an O vacancy with added H near the interface of Al2O3 on GaN(0001) (1.1 Å into the amorphous Al2O3 from interface 2, the N face, (000-1), of GaN against Al2O3) was studied in TASK (remark: one site in one model; a metastable level in HSE06; the passivant doesn't stay bonded at the defect; includes a wider rearrangement of the stack; its depth differs with its charge; the same calculation in HSE06 missed its lab check), where its trap energy E_T − E_V for the 0/-1 transition, with respect to the GaN valence band equals 2.58 eV.

Within DFT-HSE06, a V_O–H pair near the SiO2/GaN(1-100) heterointerface (z = 0.7 Å into amorphous SiO2, with z = 0 at interface 1) (remark: one site in one model; one charge is only metastable; the passivant doesn't stay bonded at the defect; its depth differs with its charge; this method missed its lab check) is found to have a trap energy E_T − E_V for the +2/+1 transition, with respect to the GaN valence band of -0.02 eV.

a •N≡Ga3 dangling bond with an added F, near the interface of HfO2 on GaN(0001) (1.2 Å deep in GaN, interface 2, N-face (000-1) GaN/HfO2) was studied in DFT-HSE06 (remark: one site in one model; a lower structure may be missing; the passivant doesn't stay bonded at the defect; the defect moves or rebonds away from this site; its depth differs with its charge; this method missed its lab check), where its trap energy E_T − E_V for the -1/-2 transition, with respect to the GaN valence band equals 1.28 eV.

a N_3≡P configuration, P substituting for the dangling-bond Si, near the interface of Si3N4 on the polar GaN faces (5.1 Å inside the a-Si3N4 layer, measured from interface 2 with the N-face (000-1) of GaN) was studied in DFT-HSE06 (remark: one site in one model; a metastable level; the glass itself may hold the carrier; this method missed its lab check), where its trap energy E_T − E_V for the +1/0 transition, with respect to the GaN valence band equals 0.92 eV.